Calculated properties

bismuth antimonide [#44] by r2SCAN+rVV10 => antimony 5p occupation number per atom 3.3, Sb 5p-band center vs. EF (occupied states) -2.70 eV
AuPaCl₆ [#2] by r2SCAN+rVV10 => gold 5d occupation number per atom 9.6, occupied Au 5d band center relative to the valence band maximum -1.60 eV, protactinium 6d occupation number per atom 2.5, protactinium 5f occupation number per atom 1.6, occupied Pa 5f band center relative to the valence band maximum -1.67 eV, chlorine 3p occupation number per atom 5.2
SrCu3 [Pmmn] by DFT-r2SCAN => copper 3d occupation number per atom 9.8, Cu 3d-band center vs. EF (occupied states) -3.06 eV
CaMg₃In₄ [#123] by DFT-r2SCAN => indium 5s occupation number per atom 1.5, In 5s-band center vs. EF (occupied states) -5.34 eV, indium 5p occupation number per atom 2.7, In 5p-band center vs. EF (occupied states) -2.64 eV